Simulation summary

* AlGa₃SeTe₅ (010) surface in Cm, 8.3 Å film: PBEsol IP 5.3 eV
* TlCoBiCl6 in P312, (11-20) surface, 10.0 Å film: HISS IP 8.0 eV
* Al₃As₂GaP₂ (112̄0) surface in P3m1, 7.9 Å film: r2SCAN IP 5.8 eV
* SnBr2 in P63/m, (0001) surface, 8.8 Å film: r2SCAN IP 6.5 eV
* Ba₅Bi₂O₂ (010) surface in C2/m, 11.1 Å film: HSE06 IP 2.4 eV
* AlNaSe₂ (001) surface in C2/m, 5.6 Å film: TM IP 6.2 eV
* Al₃As₂InP₂ (112̄0) surface in R3m, 8.0 Å film: HSE06 IP 5.9 eV
* FeSSe (010) surface in P2₁/c, 13.8 Å film: HISS (remark: doubtful: the k-points may have missed a band edge, or a crossing of bands) IP 6.0 eV
* As₃Ga₅NP (100) surface in Imm2, 7.6 Å film: HSE06 IP 5.2 eV
* In4AlP4Sb in I-4m2, (100) surface, 4.2 Å film: HSE06 IP 4.9 eV
* BeS₂Zn, thin film exposing the (010) face, about 7 Å thick ({110} on the underlying cubic axes), with Se for the outermost S: r2SCAN IP 6.2 eV
* Al₄InN₂P₃ (112̄0) surface in R3m, 7.3 Å film: HSE12s+SOC IP 5.8 eV
* MgMoF6 in C2/m, sheet, 1 layer: r2SCAN+D3(BJ) IP 6.6 eV
* Al₄AsGaP₄ (010) surface in Cm, 7.8 Å film: r2SCAN IP 5.9 eV
* ordered MgSe₀.₅Te₀.₅ (112̄0) surface in R3m, 10.9 Å film: HSE12 IP 6.4 eV
* TiSiC2 in Pmc21, (110) surface, 11.4 Å film: PBEsol IP 4.4 eV
* Ge₂S₃Se₅Sn₂ in Pm, atomically thin sheet, 3 layers: PBEsol+D3 (remark: doubtful) IP 6.1 eV
* LiC₂HO₂ (010) surface in P1̄, 4.7 Å film: PBEsol IP 6.2 eV
* ordered Sc₀.₅Al₀.₅N (001) surface in P4/nmm, 8.4 Å film: optB88-vdW IP 3.4 eV
* BiCuS₂ (112̄0) surface in R3̄m, 4.2 Å film: r2SCAN IP 5.3 eV
* monoclinic P₄Ru (010) surface, 11.6 Å film: HSEsol IP 5.6 eV
* AsP in C2/m, atomically thin sheet, 1 layer: vdW-DF IP 5.8 eV
* In5GaP6 in C2, (100) surface, 6.2 Å film: r2SCAN+D3(BJ) IP 5.4 eV
* AgCs₃F₄ (100) surface in Immm, 8.1 Å film: r2SCAN IP 3.1 eV